Calculated properties

MgSn4Te5 (R-3m) / r2SCAN+rVV10 / avg. Bader vol. (Mg): 7.4 Å^3 / avg. Bader vol. (Sn): 25.5 Å^3 / avg. Bader vol. (Te): 39.5 Å^3
AmO2(IO3)2 (P2_1/c) / r2SCAN+rVV10 / avg. Bader vol. (Am): 13.6 Å^3 / avg. Bader vol. (I): 17.3 Å^3 / avg. Bader vol. (O): 15.4 Å^3